Simulation summary

## Co2Pd2Ni3 [Cm], +3% shear strain between [010] and [100]
GGA-PBEsol results
average nearest-neighbour interatomic distance: 2.486 Å
shortest Co–X distance (X in the first shell): 2.453 Å
maximum first-shell bond length around cobalt: 2.635 Å

## Hg₃BiI₃ [Pm], ε = -4.5% along [010], all other strain components zero
WC results
total energy per atom referenced to zero strain: 8.557 meV atom⁻¹
tension-positive uniaxial stress: -1.480 GPa

## Ta₂Cr₃Ru [R3̄m]
GGA-PBEsol results
volume: 13.8 Å^3/atom

## Mn7Co [R-3m]
GGA-PBEsol results
net spin moment: 1.16 μ_B/atom

## RuCo₄Cu₄ [I4/mmm]
GGA-PBEsol results
net spin moment: 0.86 μ_B/atom

## InAl₅N₆ [P3m1], under biaxial strain of -3% in the (0001) plane, other dimensions fixed
GLLB-SC results
calculated band-gap energy: 2.46 eV

## BaVSe₃ [Pm3̄m]
PBEsol+DMFT results
calculated band-gap energy: 0.00 eV

## CsLi₂Cl₃ [P4̄m2]
r²SCAN results
stiffness matrix element C33: 28.20 GPa
stiffness matrix element C44: 15.78 GPa
Poisson's ratio ν_H in the Hill approximation: 0.290
longitudinal sound speed in the polycrystalline material: 3.705 km/s
isotropic aggregate V_S: 2.014 km/s
Debye temperature from elastic constants: 227.8 K

## Pd₃Ga [P6₃/mmc]
OFR2 results
volume: 14.4 Å^3/atom

## Ge3Bi2Se6 [R3m], at 1 GPa
r²SCAN+rVV10 results
volume: 24.9 Å^3/atom

## RuIrNi₂Cu₈ [I4/mmm]
HSE06 results
DOS within ~0.4 eV of E_F: 0.469 states/eV per atom

## MoWN₄ [P6̄m2], (112̄0) plane strained biaxially by +2%
CHGNet 0.3.0 (machine-learned potential) results
volume: 9.8 Å^3/atom

## Mo₂Ga₂C [P6₃/mmc], ε = +1.6% along [0001], all other strain components zero
LDA results
DOS within ~0.2 eV of E_F: 0.418 states/eV per atom

## UNi₄Zn [F4̄3m], (001) plane strained biaxially by +1.6%
r²SCAN results
DOS within ~0.2 eV of E_F: 0.948 states/eV per atom
total energy per atom referenced to zero strain: 4.602 meV atom⁻¹
⟨σ_∥⟩ (tension positive): 3.569 GPa

## GaAlS2 [P-6m2]
SCAN+rVV10 results
electron effective mass: 0.66 mₑ

## SnPtS₂Te₂ [Imm2], -2% uniaxial strain parallel to [010]
GGA-PBEsol results
DOS within ~0.4 eV of E_F: 0.276 states/eV per atom
total energy per atom referenced to zero strain: 1.373 meV atom⁻¹
tension-positive uniaxial stress: -0.856 GPa

## MgZnSe₂ [P4/mmm]
r²SCAN results
density: 5.230 g cm⁻³
average nearest-neighbour interatomic distance: 2.697 Å
lattice constant a: 3.815 Å
unit-cell edge length c: 5.403 Å
mean distance between the zinc site and the 6 closest atoms: 2.699 Å

## Y₂CoPt [P4/mmm]
v2-sregTM results
DOS within ~0.2 eV of E_F: 0.445 states/eV per atom
mean Fermi speed: 6.061 10⁵ m/s
spin polarization near E_F: 31.67 %
largest on-site spin moment: 1.316 μB

## Ge₇C [Pmm2], (010) plane strained biaxially by +2%
HSE06 results
DOS within ~0.2 eV of E_F: 0.021 states/eV per atom

## gamma-ZrH [P42/mmc], +1.6% biaxial strain in the (001) plane, other dimensions held
rSCAN results
total energy per atom referenced to zero strain: 4.941 meV atom⁻¹
⟨σ_∥⟩ (tension positive): 3.914 GPa

## CsRbCd2SbAs [Amm2]
PET-OMAD-S (machine-learned potential) results
B_0: 20 GPa

## HfO2 [Pbcn]
HSE06 results
lattice constant a: 4.874 Å
lattice constant b: 5.715 Å
unit-cell edge length c: 5.206 Å
density: 9.642 g cm⁻³
average nearest-neighbour interatomic distance: 2.032 Å
shortest Hf–X distance (X in the first shell): 2.032 Å
experimental value: HfO2 (tetragonal, P42/nmc): density = 10 g/cm³

## SnS₃ [P4/nmm]
PET-OMAD-S (machine-learned potential) results
formation enthalpy: 0.00 eV/atom

## MnCo2Fe8 [C2/m]
MEAM (force field) results
Voigt–Reuss–Hill shear modulus: 80.00 GPa
modulus of elasticity (Hill average): 209.2 GPa
Poisson's ratio ν_H in the Hill approximation: 0.308
longitudinal sound speed in the polycrystalline material: 5.998 km/s
isotropic aggregate V_S: 3.162 km/s
Debye temperature from elastic constants: 463.8 K